Computed values

Within PBEsol on HSE06 geometries, the Si vacancy (VSi) in zinc-blende Si0.5Ge0.5 (an ordered alloy, charge +1, spin 1/2, about C3v symmetry, nucleus: Ge with 3 Si at 2.40 to 2.42 Å, 3.78 Å from the atom with the most spin, mean of 3 alike) (remark: sensitive to the k-mesh; rough, as it's sensitive to the k-mesh; the isotropic part lacks core polarization) is found to have a ⁷³Ge isotropic HF parameter a of -17.3 MHz and a ⁷³Ge axial hyperfine parameter b (defined by A∥ = a + 2b) of -1.62 MHz.

An oxygen divacancy (VO–VO) in alpha-quartz GeO2 (space group P3121) (charge -1, spin 1/2, about C2 symmetry, nucleus: Ge with 3 O at 1.80 to 1.82 Å, 2.74 Å from the atom with the most spin, mean of 2 alike) was studied in HSE06 (remark: the isotropic part lacks core polarization), where its ⁷³Ge isotropic HF parameter a equals -423 MHz and its ⁷³Ge axial hyperfine parameter b (defined by A∥ = a + 2b) equals -6.32 MHz.

The vacancy-F pair (V(Ge)–F(i)) in Ge (at the measured lattice, charge -2, spin 1/2, about C1 symmetry, nucleus: Ge with 4 Ge at 2.45 to 2.49 Å, 7.57 Å from the atom with the most spin) was studied in DD-PBE0 on HSE06 geometries (remark: probably depends on the cell's size; sensitive to the k-mesh; the isotropic part lacks core polarization), where its ⁷³Ge isotropic HF parameter a equals -8.02 MHz and its ⁷³Ge axial hyperfine parameter b (defined by A∥ = a + 2b) equals -1.76 MHz.